First-principles data

When monoclinic (P21/c) ZrO2 with Ge on 6.25% of the cation sites (stress-free, one quasi-random Zr30Ge2O64 cell) is calculated with r²SCAN+rVV10, the mean Bader charge of Ge is 2.52 e, the mean Bader charge of Zr is 2.68 e and the mean Bader charge of O is -1.34 e.
When ZrO₂ + 6.25 at.% Ge (cation basis), orthorhombic Pbca, antipolar (lattice-matched to the polar phase's (111) plane under +2% biaxial strain, own minimum-energy orientation, cation disorder from a single Zr₃₀Ge₂O₆₄ SQS) is calculated with r²SCAN+rVV10, the mean Bader charge of Ge is 2.47 e, the mean Bader charge of Zr is 2.69 e and the mean Bader charge of O is -1.34 e.
We ran r²SCAN+rVV10 on the nonpolar orthorhombic Pbcn polymorph of Hf₀.₅Zr₀.₅O₂ at an Ge cation fraction of 18.8% (fully relaxed Hf₁₃Zr₁₃Ge₆O₆₄ supercell, one special quasi-random structure) and found that its mean Bader charge of Ge is 2.54 e, its mean Bader charge of Hf is 2.73 e, its mean Bader charge of Zr is 2.69 e and its mean Bader charge of O is -1.34 e.
We ran r²SCAN+rVV10 on ZrO₂, tetragonal, S.G. P42/nmc, 3.12% of cation sites occupied by Ge (fully relaxed Zr₃₁GeO₆₄ supercell, one special quasi-random structure) and found that its mean Bader charge of Ge is 2.49 e, its mean Bader charge of Zr is 2.70 e and its mean Bader charge of O is -1.35 e.
When Ge-doped polar orthorhombic Hf₀.₅Zr₀.₅O₂ (Pca2₁) with Ge on 6.25% of cation sites ((001)-oriented film at -2% biaxial strain, single Hf₁₅Zr₁₅Ge₂O₆₄ special quasirandom structure) is calculated with r²SCAN+rVV10, the mean Bader charge of Ge is 2.53 e, the mean Bader charge of Hf is 2.72 e, the mean Bader charge of Zr is 2.69 e and the mean Bader charge of O is -1.35 e.
We ran r²SCAN+rVV10 on 3.12 cat.% Ge-doped tetragonal Hf₀.₅Zr₀.₅O₂ (P42/nmc) with 3.12% uncompensated O vacancies per O site (fully relaxed Zr₁₆Hf₁₅GeO₆₂ supercell, one special quasi-random structure) and found that its mean Bader charge of Ge is 0.42 e, its mean Bader charge of Hf is 2.73 e, its mean Bader charge of Zr is 2.68 e and its mean Bader charge of O is -1.36 e.
We ran r²SCAN+rVV10 on ZrO₂, tetragonal, S.G. P42/nmc, 9.38% of cation sites occupied by Ge (fully relaxed Zr₂₉Ge₃O₆₄ supercell, one special quasi-random structure) and found that its mean Bader charge of Ge is 2.50 e, its mean Bader charge of Zr is 2.70 e and its mean Bader charge of O is -1.34 e.
We ran r²SCAN+rVV10 on Hf₀.₂₅Zr₀.₇₅O₂ + 6.25 at.% Ge (cation basis), orthorhombic Pbca, antipolar (fully relaxed Zr₂₃Hf₇Ge₂O₆₄ supercell, one special quasi-random structure) and found that its mean Bader charge of Ge is 2.49 e, its mean Bader charge of Zr is 2.69 e, its mean Bader charge of Hf is 2.73 e and its mean Bader charge of O is -1.34 e.
When a random diamond-cubic Ge0.75Sn0.25 alloy is calculated with DFT (r2SCAN), the mean Bader charge of Ge is -0.08 e and the mean Bader charge of Sn is 0.25 e.
We ran r²SCAN+rVV10 on the monoclinic polymorph of ZrO₂ (P21/c) with 12.5% overall cation-site Ge occupancy built up by filling adjacent cation layers in turn parallel to the bc plane of the polar phase (Zr₂₈Ge₄O₆₄ supercell, zero stress) and found that its mean Bader charge of Ge is 2.51 e, its mean Bader charge of Zr is 2.68 e and its mean Bader charge of O is -1.33 e.